1. H₂O on F/Mo(110) at an F precoverage of 10.7 atoms/nm², surface cell area 1.12 nm²: rev-vdW-DF2 (remark: the layer has a lower arrangement that the search missed) shortest O–Mo bond length between adsorbate and surface 2.23 Å, r(O–H) within the adsorbate 0.99 Å
2. SiMe3(OMe) adsorbed on bare β-Mo2N(001), not dissociated, surface concentration 0.69E14 cm-2: vdW-DF2 (remark: the surface is metastable, as it has a lower form) shortest bond from adsorbate O to surface Mo 2.45 Å